Within rev-vdW-DF2, Si-terminated IrSi(011) slab (axes b < a < c) carrying adsorbed PF3 is found to have a shortest bond from adsorbate P to surface Ir of 2.21 Å and a F-P bond length within the adsorbate of 1.58 Å. Within vdW-DF2, PH3 adsorbate on the clean (111) surface of iridium (molecular adsorption, coverage 0.98 nm⁻²) (remark: at best metastable, as a reacted form is lower in r2SCAN+rVV10) is found to have a shortest bond from adsorbate P to surface Ir of 2.29 Å.